Relaxed structures from a DFT study of these cases:
- an N vacancy with added H near the interface of h-BN on monolayer MoS2
- an N vacancy near the interface of h-BN on monolayer MoS2

They can include metastable forms and reference structures, such as a clean host or a free molecule. Learned potentials proposed many of the starting structures, and made any amorphous part.

A periodic cell (B126HMo26N125S52), relaxed in r2SCAN+rVV10:
330
Lattice="11.4384 0 0 0 19.8119 0 0 0 16.3476" pbc="T T T"
S 2.066 0.272 1.509
S 10.423 1.029 1.519
S 7.347 1.789 1.524
S 4.267 2.552 1.526
S 1.187 3.312 1.528
S 9.546 4.071 1.531
S 6.464 4.834 1.532
S 3.385 5.595 1.532
S 0.309 6.356 1.532
S 8.666 7.118 1.532
S 5.584 7.879 1.531
S 2.507 8.638 1.528
S 10.867 9.399 1.525
S 7.786 10.162 1.524
S 4.707 10.92 1.52
S 1.626 11.678 1.511
S 9.982 12.443 1.51
S 6.908 13.208 1.512
S 3.83 13.967 1.499
S 0.742 14.734 1.492
S 9.101 15.501 1.502
S 6.035 16.265 1.502
S 2.951 17.03 1.49
S 11.299 17.796 1.499
S 8.226 18.556 1.511
S 5.155 19.32 1.508
Mo 4.269 15.754 3.047
Mo 1.186 16.518 3.043
Mo 8.666 0.513 3.076
Mo 5.588 1.277 3.076
Mo 2.507 2.038 3.078
Mo 10.866 2.799 3.083
Mo 7.785 3.561 3.086
Mo 4.705 4.325 3.087
Mo 1.627 5.086 3.088
Mo 9.987 5.848 3.089
Mo 6.905 6.612 3.088
Mo 3.826 7.373 3.087
Mo 0.748 8.135 3.085
Mo 9.107 8.898 3.084
Mo 6.026 9.659 3.082
Mo 2.946 10.42 3.077
Mo 11.306 11.182 3.072
Mo 8.226 11.944 3.072
Mo 5.146 12.704 3.067
Mo 2.066 13.467 3.052
Mo 10.422 14.23 3.053
Mo 7.346 14.992 3.062
Mo 9.544 17.279 3.059
Mo 6.468 18.041 3.064
Mo 3.39 18.806 3.053
Mo 0.307 19.566 3.063
S 2.07 0.252 4.622
S 10.429 1.013 4.632
S 7.345 1.777 4.636
S 4.265 2.541 4.637
S 1.189 3.302 4.639
S 9.547 4.065 4.642
S 6.464 4.831 4.643
S 3.386 5.595 4.644
S 0.31 6.358 4.644
S 8.667 7.122 4.643
S 5.584 7.886 4.642
S 2.507 8.648 4.64
S 10.868 9.412 4.637
S 7.787 10.173 4.636
S 4.705 10.934 4.632
S 1.627 11.7 4.625
S 9.987 12.46 4.622
S 6.905 13.217 4.624
S 3.822 13.981 4.612
S 0.743 14.74 4.595
S 9.107 15.499 4.616
S 6.023 16.26 4.616
S 2.95 17.025 4.59
S 11.305 17.783 4.607
S 8.227 18.541 4.624
S 5.145 19.305 4.621
H 1.109 16.651 6.553
B 1.684 16.151 7.47
N 3.725 7.768 7.946
N 1.332 14.827 7.891
N 2.938 16.691 7.906
B 4.761 0.2 7.998
N 8.573 0.245 7.97
B 2.278 0.614 8.006
N 6.123 0.688 7.981
N 3.65 1.116 7.985
B 11.308 1.156 8.002
N 1.23 1.606 7.995
B 8.857 1.653 7.992
B 6.405 2.103 7.994
N 10.225 2.109 7.999
B 3.945 2.544 7.977
N 7.768 2.587 8.011
B 1.513 3.03 7.985
N 5.311 3.035 7.994
N 2.873 3.505 7.968
B 10.505 3.522 8.022
N 0.432 3.986 8.005
B 8.053 3.999 8.044
B 5.601 4.454 8.009
B 3.158 4.926 7.969
N 6.965 4.937 8.05
B 0.713 5.404 8.001
N 4.521 5.403 7.983
N 2.076 5.877 7.968
B 7.253 6.352 8.046
N 11.067 6.354 8.03
B 4.808 6.821 7.978
B 2.36 7.295 7.957
N 6.171 7.299 8.009
B 11.349 7.771 8.002
N 1.274 8.243 7.964
B 8.902 8.245 8.028
B 6.459 8.716 7.989
N 10.265 8.72 8.01
B 4.012 9.185 7.951
N 7.821 9.195 8.002
B 1.557 9.661 7.964
N 5.377 9.662 7.959
N 2.924 10.127 7.959
B 10.548 10.139 7.986
N 0.472 10.612 7.976
B 8.108 10.614 7.981
B 5.666 11.08 7.975
N 9.469 11.095 7.982
B 3.21 11.54 8.006
N 7.03 11.567 7.972
B 0.754 12.03 8.002
N 4.575 12.014 8.004
N 2.122 12.479 8.045
B 9.755 12.518 7.989
B 7.32 12.989 7.992
N 11.113 12.995 7.999
B 4.858 13.426 8.034
N 8.689 13.487 7.988
B 2.408 13.887 8.024
N 6.219 13.912 8.029
N 3.768 14.357 8.05
B 11.405 14.417 7.968
B 8.982 14.919 8.014
B 6.486 15.326 8.048
N 10.371 15.443 8.033
B 4.031 15.769 8.041
N 7.849 15.812 8.025
B 8.082 17.225 8.01
B 5.613 17.673 8.027
N 9.438 17.715 8.028
B 3.135 18.101 7.985
N 6.973 18.154 7.991
N 4.498 18.598 8.022
N 1.967 18.973 8.04
B 9.655 19.13 8.01
B 7.218 19.57 7.976
N 11.022 19.554 8.03
N 9.419 4.468 8.057
B 9.702 5.883 8.056
N 8.617 6.828 8.064
N 5.384 16.256 8.078
B 10.633 16.912 8.098
B 0.555 18.493 8.1
B 2.082 12.493 11.249
N 2.354 13.908 11.236
B 3.716 14.379 11.241
N 11.341 14.38 11.246
B 1.264 14.852 11.233
N 3.987 15.794 11.238
N 1.536 16.267 11.23
B 2.897 16.738 11.234
N 3.17 18.153 11.245
N 4.804 0.228 11.264
B 8.617 0.228 11.278
N 2.353 0.699 11.264
B 6.165 0.7 11.27
B 3.715 1.171 11.264
N 11.34 1.171 11.275
B 1.264 1.643 11.27
N 8.889 1.643 11.273
N 6.438 2.115 11.268
B 10.251 2.115 11.273
N 3.987 2.586 11.266
B 7.8 2.587 11.269
N 1.536 3.058 11.268
B 5.349 3.058 11.266
B 2.898 3.53 11.266
N 10.524 3.53 11.268
B 0.447 4.001 11.267
N 8.072 4.001 11.265
N 5.621 4.473 11.263
B 9.434 4.473 11.265
N 3.17 4.945 11.263
B 6.983 4.945 11.263
N 0.72 5.416 11.264
B 4.532 5.417 11.263
B 2.081 5.888 11.263
N 9.707 5.888 11.262
N 7.256 6.36 11.261
B 11.069 6.36 11.262
N 4.805 6.832 11.261
B 8.618 6.832 11.261
N 2.354 7.303 11.262
B 6.167 7.303 11.261
B 3.716 7.775 11.262
N 11.341 7.775 11.262
B 1.264 8.247 11.263
N 8.89 8.247 11.261
N 6.439 8.719 11.262
B 10.252 8.719 11.262
N 3.988 9.19 11.263
B 7.801 9.19 11.262
N 1.537 9.662 11.262
B 5.35 9.662 11.263
B 2.899 10.134 11.262
N 10.525 10.134 11.263
B 0.448 10.606 11.261
N 8.074 10.605 11.264
N 5.623 11.077 11.264
B 9.435 11.077 11.264
N 3.171 11.549 11.258
B 6.984 11.549 11.265
N 0.72 12.021 11.255
B 4.533 12.021 11.259
N 9.707 12.492 11.263
N 7.257 12.964 11.267
B 11.069 12.964 11.255
N 4.805 13.435 11.255
B 8.618 13.436 11.267
B 6.167 13.907 11.263
N 8.89 14.851 11.269
N 6.439 15.323 11.266
B 10.252 15.322 11.261
B 7.8 15.794 11.273
B 5.349 16.266 11.256
N 10.523 16.738 11.268
B 0.447 17.209 11.252
N 8.072 17.21 11.278
N 5.621 17.681 11.263
B 9.434 17.681 11.278
B 6.983 18.153 11.274
N 0.719 18.625 11.266
B 4.531 18.624 11.257
B 2.081 19.096 11.258
N 9.706 19.096 11.279
N 7.255 19.568 11.275
B 11.068 19.568 11.276
N 3.713 14.381 14.445
B 3.985 15.796 14.444
N 2.896 16.739 14.432
B 4.802 0.228 14.543
B 2.351 0.7 14.545
B 8.888 1.646 14.547
B 6.438 2.117 14.542
N 10.25 2.118 14.538
N 7.799 2.589 14.52
N 5.348 3.06 14.54
B 10.521 3.533 14.507
N 0.445 4.004 14.524
B 8.072 4.004 14.482
B 5.621 4.475 14.518
N 9.433 4.476 14.465
N 6.982 4.946 14.474
B 0.716 5.419 14.523
N 4.531 5.418 14.54
B 9.704 5.89 14.464
B 7.254 6.361 14.473
N 11.066 6.362 14.491
B 4.804 6.833 14.542
N 8.615 6.833 14.454
N 6.165 7.304 14.507
B 11.338 7.777 14.521
B 8.887 8.248 14.491
B 6.437 8.719 14.528
N 10.248 8.72 14.513
N 7.798 9.191 14.516
B 10.521 10.135 14.543
B 8.07 10.606 14.545
B 3.169 11.552 14.538
B 0.718 12.023 14.531
N 4.53 12.024 14.53
N 2.08 12.495 14.506
B 7.253 12.967 14.546
N 11.068 12.966 14.528
B 4.802 13.439 14.494
B 2.352 13.91 14.461
N 6.164 13.91 14.513
B 11.341 14.381 14.501
N 1.263 14.852 14.451
B 8.888 14.853 14.546
B 6.436 15.325 14.511
N 10.251 15.324 14.526
N 7.798 15.796 14.545
B 1.535 16.267 14.452
N 5.346 16.268 14.476
B 10.523 16.739 14.53
N 0.446 17.21 14.493
B 5.619 17.682 14.512
B 3.168 18.153 14.479
B 0.718 18.625 14.52
N 4.529 18.625 14.505
N 2.079 19.097 14.509
N 8.616 0.23 14.581
N 6.164 0.701 14.56
N 3.713 1.172 14.555
B 11.339 1.173 14.555
N 1.262 1.645 14.558
B 3.986 2.588 14.559
B 1.534 3.06 14.553
N 2.896 3.532 14.564
B 3.169 4.947 14.557
N 2.079 5.89 14.555
B 2.351 7.305 14.567
N 3.714 7.776 14.576
N 1.261 8.248 14.563
B 3.986 9.192 14.575
B 1.534 9.664 14.569
N 5.348 9.663 14.561
N 2.897 10.136 14.577
N 0.445 10.608 14.556
B 5.62 11.079 14.552
N 9.432 11.078 14.552
N 6.981 11.551 14.554
B 9.706 12.494 14.55
N 8.616 13.438 14.555
B 8.07 17.211 14.56
N 9.433 17.682 14.57
N 6.98 18.154 14.559
B 9.705 19.098 14.574
B 7.253 19.57 14.57
N 11.067 19.569 14.56

A periodic cell (B126HMo26N125S52), relaxed in r2SCAN+rVV10:
330
Lattice="11.4384 0 0 0 19.8119 0 0 0 16.3476" pbc="T T T"
S 7.775 0.04 1.504
S 4.706 0.802 1.505
S 1.622 1.567 1.503
S 9.973 2.33 1.511
S 6.898 3.088 1.519
S 3.822 3.85 1.521
S 0.739 4.612 1.524
S 9.097 5.37 1.528
S 6.018 6.129 1.531
S 2.937 6.893 1.532
S 11.297 7.652 1.534
S 8.218 8.412 1.534
S 5.136 9.175 1.534
S 2.057 9.937 1.533
S 10.419 10.697 1.532
S 7.339 11.459 1.531
S 4.258 12.22 1.528
S 1.179 12.977 1.522
S 9.539 13.74 1.52
S 6.461 14.505 1.519
S 3.382 15.261 1.509
S 0.298 16.023 1.501
S 8.656 16.791 1.505
S 5.586 17.556 1.504
S 2.505 18.318 1.491
S 10.854 19.085 1.492
Mo 0.74 17.811 3.045
Mo 2.942 0.287 3.05
Mo 11.298 1.05 3.053
Mo 8.218 1.812 3.068
Mo 5.14 2.573 3.072
Mo 2.061 3.335 3.072
Mo 10.418 4.096 3.078
Mo 7.338 4.857 3.083
Mo 4.259 5.62 3.085
Mo 1.179 6.382 3.087
Mo 9.538 7.142 3.089
Mo 6.458 7.905 3.09
Mo 3.377 8.668 3.09
Mo 0.299 9.43 3.09
Mo 8.659 10.192 3.089
Mo 5.578 10.955 3.088
Mo 2.498 11.717 3.085
Mo 10.859 12.479 3.082
Mo 7.78 13.241 3.08
Mo 4.699 14.002 3.075
Mo 1.621 14.762 3.065
Mo 9.978 15.526 3.063
Mo 6.9 16.289 3.066
Mo 3.823 17.048 3.051
Mo 9.095 18.575 3.052
Mo 6.019 19.337 3.061
S 7.778 0.028 4.617
S 4.697 0.788 4.619
S 1.62 1.548 4.615
S 9.98 2.31 4.624
S 6.899 3.073 4.632
S 3.819 3.836 4.633
S 0.741 4.598 4.636
S 9.099 5.359 4.64
S 6.018 6.122 4.643
S 2.938 6.887 4.643
S 11.298 7.649 4.644
S 8.219 8.411 4.645
S 5.137 9.177 4.645
S 2.057 9.942 4.645
S 10.42 10.704 4.643
S 7.34 11.468 4.642
S 4.258 12.232 4.64
S 1.18 12.996 4.635
S 9.542 13.758 4.633
S 6.459 14.519 4.63
S 3.379 15.28 4.622
S 0.3 16.037 4.609
S 8.66 16.802 4.618
S 5.577 17.559 4.616
S 2.504 18.319 4.593
S 10.856 19.081 4.596
H 0.755 17.656 6.545
B 0.895 18.371 7.492
N 2.227 18.734 7.908
N 11.231 19.194 7.923
B 2.504 0.323 8.035
N 6.319 0.285 7.989
B 0.055 0.789 8.045
B 9.043 1.232 8.013
B 6.587 1.705 7.973
B 4.137 2.191 8.015
N 7.949 2.176 7.971
B 1.683 2.672 8.037
N 5.499 2.656 7.967
N 3.046 3.136 8.012
B 10.666 3.134 8.027
N 0.589 3.609 8.021
B 8.216 3.596 7.967
B 5.765 4.073 7.958
N 9.574 4.074 7.984
B 3.314 4.549 7.979
N 7.126 4.544 7.954
B 0.858 5.022 7.981
N 4.675 5.019 7.965
N 2.221 5.492 7.968
B 9.843 5.49 7.976
B 7.392 5.961 7.984
N 11.204 5.963 7.967
B 4.942 6.435 7.99
N 8.752 6.434 7.988
B 2.491 6.906 7.97
N 6.302 6.907 8.013
B 0.035 7.377 7.967
N 3.852 7.379 7.996
N 1.398 7.847 7.962
B 9.018 7.849 8.011
B 6.567 8.323 8.048
N 10.38 8.319 7.988
B 4.119 8.795 8.021
B 1.668 9.26 7.971
N 3.028 9.739 7.999
B 10.648 9.731 7.986
N 0.574 10.198 7.962
B 8.192 10.207 8.047
N 9.554 10.671 8.012
B 3.295 11.156 8.001
B 0.845 11.608 7.962
N 4.654 11.635 8.034
N 2.201 12.096 7.97
B 9.82 12.082 7.993
N 11.185 12.539 7.966
B 7.374 12.572 8.029
N 8.739 13.036 8.005
B 4.918 13.054 8.018
B 2.464 13.516 7.991
N 6.283 13.522 8.017
B 0.015 13.936 8.006
N 3.817 13.998 8.005
N 1.358 14.448 8.017
B 9.018 14.45 8.008
B 6.55 14.939 8
N 10.395 14.903 8.033
B 4.043 15.423 8.012
N 7.936 15.399 8.005
N 5.439 15.877 7.995
N 2.897 16.363 8.04
B 8.279 16.799 8.014
N 9.699 17.247 8.044
B 5.767 17.281 8
N 7.158 17.736 7.998
B 3.276 17.767 7.979
N 4.664 18.217 8.009
B 9.895 18.687 7.987
B 7.417 19.155 8
B 4.949 19.634 8.013
N 8.784 19.62 8.012
N 3.869 0.778 8.056
N 1.414 1.264 8.057
N 10.397 1.72 8.065
N 7.927 8.793 8.053
N 5.478 9.27 8.062
B 5.744 10.687 8.058
N 7.105 11.156 8.062
B 1.485 15.878 8.099
B 10.82 16.274 8.105
N 2.494 0.293 11.238
N 0.043 0.765 11.238
B 1.404 1.237 11.242
N 3.311 17.747 11.248
N 0.86 18.218 11.233
B 2.22 18.69 11.235
N 9.847 18.69 11.247
B 11.21 19.161 11.235
B 6.306 0.293 11.263
B 3.855 0.765 11.252
N 9.03 1.237 11.258
N 6.579 1.709 11.265
B 10.392 1.708 11.251
N 4.128 2.181 11.261
B 7.941 2.18 11.264
N 1.677 2.652 11.255
B 5.489 2.652 11.265
B 3.038 3.124 11.26
N 10.664 3.124 11.26
B 0.587 3.595 11.26
N 8.213 3.595 11.265
N 5.762 4.067 11.266
B 9.575 4.067 11.264
N 3.311 4.539 11.264
B 7.124 4.539 11.265
N 0.86 5.011 11.264
B 4.672 5.011 11.265
B 2.221 5.482 11.264
N 9.847 5.482 11.265
N 7.396 5.954 11.264
B 11.209 5.954 11.264
N 4.944 6.426 11.264
B 8.758 6.426 11.264
N 2.493 6.898 11.264
B 6.306 6.897 11.263
N 0.042 7.369 11.264
B 3.855 7.369 11.264
B 1.404 7.841 11.264
N 9.03 7.841 11.263
N 6.579 8.313 11.262
B 10.391 8.312 11.264
N 4.127 8.784 11.264
B 7.94 8.784 11.263
N 1.676 9.256 11.266
B 5.489 9.256 11.264
B 3.038 9.728 11.267
N 10.664 9.728 11.265
B 0.587 10.199 11.268
N 8.213 10.2 11.264
N 5.761 10.671 11.266
B 9.574 10.671 11.267
N 3.31 11.143 11.27
B 7.123 11.143 11.267
N 0.859 11.615 11.272
B 4.672 11.615 11.27
B 2.221 12.086 11.274
N 9.847 12.087 11.271
N 7.396 12.559 11.271
B 11.208 12.558 11.275
N 4.944 13.03 11.272
B 8.757 13.03 11.274
N 2.494 13.501 11.277
B 6.306 13.502 11.273
N 0.043 13.973 11.277
B 3.855 13.974 11.274
B 1.404 14.445 11.276
N 9.03 14.445 11.276
N 6.579 14.917 11.273
B 10.392 14.917 11.276
N 4.128 15.389 11.269
B 7.941 15.389 11.273
N 1.677 15.859 11.267
B 5.489 15.861 11.269
B 3.038 16.332 11.261
N 10.664 16.331 11.267
B 0.587 16.804 11.252
N 8.213 16.804 11.267
N 5.762 17.275 11.265
B 9.575 17.276 11.26
B 7.123 17.747 11.265
B 4.672 18.219 11.256
N 7.396 19.162 11.263
N 4.945 19.634 11.258
B 8.758 19.634 11.255
B 0.045 0.762 14.448
N 1.406 1.234 14.443
N 2.224 18.688 14.445
N 11.212 19.159 14.438
B 2.495 0.291 14.455
N 3.857 0.763 14.495
B 9.034 1.234 14.518
N 10.395 1.705 14.485
B 4.129 2.177 14.53
B 1.678 2.648 14.493
N 3.04 3.121 14.525
B 10.667 3.12 14.518
N 0.589 3.592 14.517
B 7.399 5.953 14.54
B 4.948 6.424 14.533
N 8.76 6.424 14.536
N 6.31 6.896 14.509
N 3.859 7.367 14.527
B 9.032 7.839 14.512
B 6.582 8.311 14.475
N 10.393 8.311 14.536
B 4.132 8.782 14.504
N 7.943 8.782 14.469
N 5.492 9.253 14.462
N 3.042 9.725 14.529
B 10.665 9.726 14.539
B 8.215 10.197 14.477
B 5.764 10.668 14.469
N 9.576 10.669 14.513
B 3.314 11.14 14.533
N 7.125 11.14 14.463
N 4.675 11.611 14.5
B 9.848 12.083 14.542
B 7.398 12.554 14.504
B 4.947 13.026 14.526
N 8.759 13.027 14.533
N 6.309 13.498 14.523
B 6.581 14.913 14.549
B 4.13 15.386 14.549
B 1.679 15.859 14.531
N 3.041 16.331 14.525
B 10.667 16.33 14.522
N 0.591 16.802 14.494
B 8.216 16.801 14.544
B 5.764 17.273 14.547
N 9.578 17.273 14.513
B 3.312 17.746 14.495
N 7.127 17.744 14.55
B 0.863 18.217 14.452
N 4.674 18.217 14.519
B 9.851 18.688 14.484
B 7.399 19.16 14.54
B 4.946 19.632 14.522
N 8.761 19.631 14.511
N 6.309 0.291 14.55
B 6.581 1.706 14.564
N 7.944 2.177 14.563
N 5.491 2.649 14.571
B 8.216 3.593 14.566
B 5.764 4.065 14.572
N 9.578 4.064 14.554
B 3.313 4.536 14.551
N 7.126 4.537 14.574
B 0.862 5.007 14.551
N 4.675 5.009 14.561
N 2.224 5.479 14.559
B 9.849 5.48 14.554
N 11.211 5.952 14.562
B 2.497 6.895 14.554
B 0.045 7.367 14.559
N 1.407 7.838 14.563
B 1.68 9.254 14.556
N 0.589 10.197 14.566
B 0.862 11.612 14.576
N 2.225 12.083 14.573
N 11.21 12.555 14.58
B 2.497 13.499 14.571
B 0.045 13.971 14.575
N 3.858 13.97 14.556
N 1.407 14.443 14.575
B 9.032 14.442 14.552
N 10.394 14.915 14.56
N 7.943 15.386 14.555
N 5.492 15.858 14.556

A periodic cell (B126HMo26N125S52, charge +2), relaxed in r2SCAN+rVV10:
330
Lattice="11.4384 0 0 0 19.8119 0 0 0 16.3476" pbc="T T T"
S 10.763 0.658 1.531
S 7.684 1.419 1.527
S 4.605 2.183 1.527
S 1.526 2.946 1.528
S 9.887 3.704 1.527
S 6.806 4.465 1.525
S 3.725 5.23 1.525
S 0.648 5.991 1.524
S 9.01 6.751 1.523
S 5.927 7.515 1.523
S 2.846 8.278 1.522
S 11.208 9.039 1.522
S 8.13 9.801 1.522
S 5.047 10.562 1.522
S 1.966 11.322 1.521
S 10.324 12.084 1.522
S 7.245 12.847 1.524
S 4.167 13.606 1.523
S 1.081 14.367 1.524
S 9.44 15.134 1.529
S 6.362 15.893 1.526
S 3.282 16.656 1.532
S 0.197 17.422 1.533
S 8.56 18.182 1.53
S 5.484 18.948 1.525
S 2.402 19.713 1.528
Mo 9.001 0.149 3.085
Mo 5.925 0.913 3.083
Mo 2.846 1.677 3.085
Mo 11.205 2.437 3.085
Mo 8.126 3.197 3.083
Mo 5.046 3.961 3.082
Mo 1.967 4.724 3.082
Mo 10.328 5.483 3.081
Mo 7.248 6.245 3.08
Mo 4.167 7.009 3.08
Mo 1.088 7.771 3.079
Mo 9.449 8.531 3.079
Mo 6.368 9.293 3.079
Mo 3.287 10.055 3.078
Mo 0.207 10.815 3.078
Mo 8.566 11.576 3.079
Mo 5.486 12.337 3.08
Mo 2.405 13.098 3.079
Mo 10.761 13.86 3.082
Mo 7.682 14.623 3.083
Mo 4.608 15.378 3.083
Mo 1.513 16.145 3.082
Mo 9.877 16.911 3.091
Mo 6.799 17.673 3.083
Mo 3.725 18.447 3.081
Mo 0.643 19.2 3.09
S 10.76 0.663 4.641
S 7.683 1.422 4.639
S 4.607 2.186 4.639
S 1.526 2.95 4.639
S 9.886 3.707 4.638
S 6.806 4.468 4.637
S 3.725 5.233 4.637
S 0.648 5.994 4.636
S 9.009 6.754 4.636
S 5.927 7.516 4.635
S 2.846 8.279 4.635
S 11.208 9.039 4.635
S 8.129 9.8 4.635
S 5.047 10.56 4.635
S 1.966 11.32 4.634
S 10.324 12.08 4.635
S 7.245 12.843 4.636
S 4.166 13.599 4.636
S 1.082 14.36 4.636
S 9.438 15.126 4.639
S 6.364 15.892 4.637
S 3.281 16.66 4.618
S 8.554 18.185 4.64
S 5.485 18.949 4.636
S 2.407 19.715 4.641
S 0.2 17.419 4.65
H 2.773 16.831 6.656
N 2.733 16.856 7.729
B 1.43 9.767 7.948
N 0.34 10.718 7.94
B 4.706 0.342 7.985
N 8.521 0.313 7.962
B 2.246 0.811 8.021
N 6.065 0.794 7.96
N 3.605 1.261 7.997
B 11.245 1.261 7.996
N 1.159 1.729 7.998
B 8.789 1.741 7.971
B 6.339 2.219 7.978
N 10.156 2.192 7.976
B 3.884 2.691 7.989
N 7.702 2.679 7.98
B 1.434 3.162 7.976
N 5.247 3.154 7.995
N 2.795 3.626 7.981
B 10.424 3.625 7.978
N 0.345 4.096 7.966
B 7.972 4.103 8.013
B 5.52 4.577 8.028
N 9.335 4.566 8.004
B 3.069 5.049 7.994
N 6.882 5.043 8.049
B 0.616 5.519 7.969
N 4.429 5.517 8.031
N 1.978 5.99 7.975
B 9.604 5.988 8.013
N 10.965 6.461 7.981
B 4.701 6.936 8.044
N 8.514 6.931 8.049
B 2.25 7.408 7.979
N 3.61 7.881 8.012
B 11.236 7.878 7.97
B 8.784 8.347 8.026
N 1.159 8.354 7.953
B 6.332 8.819 8.049
N 10.145 8.824 7.983
B 3.88 9.296 8
N 7.693 9.293 8.036
N 5.241 9.767 8.023
N 2.789 10.25 7.962
B 10.415 10.236 7.963
B 7.962 10.704 7.997
B 5.513 11.176 7.995
N 9.325 11.184 7.971
B 3.058 11.66 7.968
N 6.873 11.654 7.986
B 0.608 12.124 7.963
N 4.42 12.13 7.98
N 1.964 12.628 7.969
B 9.591 12.59 7.975
B 7.145 13.061 7.971
N 10.957 13.077 7.987
B 4.698 13.529 7.986
N 8.509 13.545 7.976
B 2.233 14.029 7.998
N 6.052 14.013 7.971
N 3.595 14.492 8
B 11.213 14.466 8.032
B 8.768 14.948 7.995
N 1.123 15.021 8.034
B 6.328 15.415 7.973
N 10.155 15.436 8.036
B 3.902 15.862 7.966
N 7.692 15.896 7.979
B 1.3 16.408 7.998
N 5.226 16.369 7.97
B 10.392 16.814 8.032
B 7.97 17.298 7.975
B 5.525 17.78 7.962
N 9.366 17.77 8
N 6.886 18.244 7.954
B 3.085 18.304 7.978
B 0.622 18.721 8.049
N 4.426 18.723 7.981
N 1.963 19.164 8.049
B 9.596 19.194 7.995
N 10.978 19.611 8.021
B 7.152 19.666 7.955
B 7.152 6.461 8.064
N 6.062 7.405 8.073
N 4.701 0.345 11.246
N 2.25 0.816 11.238
N 11.237 1.288 11.246
N 0.615 12.137 11.244
B 1.977 12.605 11.244
N 9.603 12.61 11.25
B 10.964 13.077 11.244
N 4.7 13.553 11.238
N 2.25 14.025 11.21
B 3.613 14.493 11.224
N 11.238 14.497 11.208
B 1.161 14.964 11.203
N 8.787 14.969 11.235
N 6.336 15.441 11.235
B 10.147 15.438 11.224
N 3.885 15.912 11.193
B 7.698 15.911 11.245
N 1.434 16.384 11.152
B 5.249 16.384 11.23
B 2.798 16.856 11.198
N 10.421 16.856 11.194
B 0.342 17.329 11.196
N 7.97 17.327 11.233
N 5.519 17.799 11.227
B 9.329 17.801 11.232
N 3.068 18.271 11.191
B 6.881 18.273 11.248
N 0.616 18.742 11.194
B 4.432 18.745 11.234
B 1.979 19.218 11.222
N 9.603 19.214 11.229
B 10.963 19.69 11.236
B 8.513 0.349 11.256
B 6.064 0.82 11.263
B 3.612 1.292 11.258
B 1.16 1.764 11.258
N 8.786 1.76 11.26
N 6.334 2.231 11.267
B 10.146 2.235 11.265
N 3.883 2.703 11.265
B 7.696 2.706 11.271
N 1.432 3.174 11.263
B 5.245 3.178 11.273
B 2.793 3.649 11.271
N 10.419 3.646 11.266
B 0.342 4.12 11.27
N 7.968 4.118 11.269
N 5.516 4.589 11.27
B 9.329 4.591 11.271
N 3.065 5.061 11.268
B 6.878 5.063 11.272
N 0.614 5.533 11.267
B 4.427 5.534 11.271
B 1.976 6.005 11.27
N 9.601 6.005 11.267
N 7.15 6.476 11.267
B 10.963 6.476 11.269
N 4.699 6.948 11.266
B 8.512 6.948 11.269
N 2.248 7.42 11.265
B 6.061 7.42 11.269
B 3.61 7.891 11.268
N 11.235 7.891 11.264
B 1.158 8.362 11.267
N 8.784 8.364 11.264
N 6.333 8.835 11.265
B 10.146 8.833 11.267
N 3.882 9.307 11.264
B 7.695 9.305 11.267
N 1.431 9.778 11.261
B 5.244 9.777 11.267
B 2.793 10.247 11.263
N 10.419 10.251 11.26
B 0.342 10.719 11.261
N 7.968 10.723 11.262
N 5.517 11.194 11.26
B 9.329 11.191 11.263
N 3.066 11.666 11.252
B 6.879 11.663 11.264
B 4.428 12.134 11.257
N 7.152 13.082 11.254
B 8.513 13.55 11.254
B 6.063 14.023 11.25
N 7.152 19.686 11.25
N 1.158 14.967 14.449
B 1.429 16.381 14.43
N 2.791 16.853 14.437
N 0.34 17.325 14.413
B 0.612 18.74 14.45
B 2.246 0.815 14.515
N 3.608 1.286 14.545
B 11.234 1.286 14.527
N 1.157 1.757 14.534
N 5.243 3.174 14.547
B 7.966 4.119 14.525
B 5.516 4.59 14.509
N 9.328 4.59 14.53
B 3.066 5.062 14.539
N 6.877 5.061 14.485
N 4.427 5.532 14.499
B 9.6 6.005 14.517
B 7.149 6.476 14.465
N 10.961 6.476 14.546
B 4.699 6.947 14.483
N 8.511 6.948 14.476
B 2.248 7.419 14.547
N 6.06 7.419 14.45
N 3.61 7.89 14.512
B 8.782 8.362 14.498
B 6.332 8.833 14.475
N 10.144 8.834 14.54
B 3.882 9.304 14.525
N 7.693 9.306 14.486
N 5.243 9.777 14.501
B 7.965 10.719 14.525
B 5.515 11.191 14.531
N 9.327 11.193 14.55
N 6.876 11.664 14.536
N 4.426 12.136 14.545
N 1.975 12.609 14.541
B 9.6 12.607 14.544
B 7.149 13.078 14.549
N 10.962 13.081 14.529
B 4.697 13.551 14.536
N 8.511 13.551 14.54
B 2.247 14.023 14.498
N 6.059 14.023 14.546
N 3.608 14.496 14.499
B 11.235 14.494 14.482
B 8.784 14.966 14.517
B 6.332 15.438 14.537
N 10.145 15.438 14.469
B 3.88 15.91 14.486
N 7.694 15.909 14.528
N 5.242 16.382 14.517
B 10.417 16.852 14.455
B 7.967 17.324 14.526
B 5.514 17.797 14.533
N 9.328 17.796 14.487
B 3.063 18.268 14.471
N 4.424 18.74 14.517
N 1.974 19.211 14.46
B 9.6 19.211 14.51
N 10.962 19.682 14.483
B 4.697 0.344 14.551
N 8.511 0.342 14.556
N 6.059 0.815 14.579
B 8.783 1.759 14.56
B 6.332 2.232 14.566
N 10.145 2.229 14.553
B 3.881 2.703 14.554
N 7.694 2.703 14.559
B 1.43 3.174 14.558
N 2.792 3.645 14.555
B 10.417 3.647 14.555
N 0.341 4.117 14.566
B 0.613 5.533 14.56
N 1.976 6.004 14.552
B 11.234 7.891 14.555
N 1.158 8.362 14.571
B 1.43 9.777 14.575
N 2.792 10.249 14.562
B 10.416 10.248 14.56
N 0.34 10.722 14.581
B 3.064 11.664 14.554
B 0.613 12.136 14.554
N 6.876 18.267 14.552
B 7.149 19.683 14.567
